Formula  System  Functional  Remark  Result
(110) surface of molybdenum with a 2×1 superstructure of oxygen in threefold hollows at half-monolayer coverage  surface Mo atom (bonded to O and 10 Mo, and to F of the adsorbate; 1.2 Å below the adsorbate-free surface's top heavy atom; one of 3 alike) beside reacted ClF3 (split into Cl (on Mo) and 3 × F (on Mo)), coverage 0.89 per nm²  r2SCAN ΔSCF on r2SCAN+rVV10 geometries  its lab check passed, but had no case like this; other products may be lower  Mo 3d5/2 BE (vs. E_F, one-point calibration to experiment) 228.21 eV; binding energy offset of the molybdenum 3d5/2 photoemission peak from the substrate's own peak 0.31 eV; Mo 3d5/2 initial-state shift vs. the substrate line 0.42 eV; relaxation contribution to the Mo 3d5/2 chemical shift with respect to the substrate peak -0.11 eV
hydroxylated (0001) surface of wurtzite ZnO with 5.6 bridging OH groups per nm²  Mo atom (bonded to 6 F, and to O of the surface) of intact adsorbed MoF6, coverage 0.92 per nm²  r2SCAN ΔSCF on r2SCAN+rVV10 geometries  its lab check passed, but had no case like this; the slab has an unscreened polarization field; partly dissociated, with a bond stretched by over 18%; the slab's own field lowers the top's lines by roughly 0.2 eV against the substrate's; its calibration, in a metal, may not carry over; a bond of the surface opens; less sure, as electrons probably drifted into a level that the hole pulls down; functionals disagree widely; less sure for a transition metal in a compound  Mo 3d5/2 BE (vs. E_vac of the adsorbate-free surface, one-point calibration to experiment) 236.85 eV